Computed values

MgZn$_3$S$_4$ (Pmn2$_1$), (100) slab, 3.8 Å film by PBE+D3(BJ) (remark: doubtful: it includes the strain energy of another functional's geometry) → surface energy 0.68 J/m²
WSTe (P3m1), neutral Te monovacancy (site 3 of 4), 36-atom cell by r²SCAN (remark: doubtful) → density of states within about 0.4 eV of the Fermi level 0.095 states/eV per atom
GaAlN$_2$ (R3m), (11$\bar{2}$0) slab, 9.4 Å film by PBE0@PBE → ionization energy 6.99 eV
In$_2$GaP$_3$ (P3m1), neutral Ga-on-In antisite defect (site 1 of 4), 36-atom cell, from the pure elements by rev-vdW-DF2 (remark: doubtful: it includes the strain energy of another functional's geometry) → formation energy -0.49 eV
Nb$_3$MoS$_8$ (R3m), two-dimensional structure, 1 layer by GGA-PBEsol → work function 6.20 eV
Sc$_2$AlN$_3$ (C2/m) by GGA-PBE (remark: doubtful) → mean electronic relative permittivity 9.178, long-wavelength refractive index (mean over directions) 3.030
SnGeSb$_4$Se$_8$ (C2/m), two-dimensional structure, 2 layers by r2SCAN+rVV10 (remark: doubtful: it includes the strain energy of another functional's geometry) → cleavage energy 0.26 J/m²
tetragonal ZrO$_2$, (100) slab, 3.6 Å film by HSE → computed smallest direct gap 5.240 eV; vs lab value: ZrO2 (tetragonal, P42/nmc): smallest direct gap 5.87 eV (film, nanostructure, 5 nm layers in Al2O3 nanolaminate, Al2O3 absorption subtracted, optical transmission and reflection)